DFT results

According to DFT-r2SCAN, a Ga atom (bonded to 4 O at 1.82 to 1.88 Å) in low-density amorphous structure of InGaZnO<sub>4</sub> at 5.53 grams per cubic centimetre (defect-free, quenched sample 3) (remark: such values missed their lab check; a learned potential made the glass) has a quadrupole interaction constant C_Q of the ⁷¹Ga nucleus of -11.2 MHz and an asymmetry η<sub>Q</sub> of the quadrupole coupling tensor of 0.82.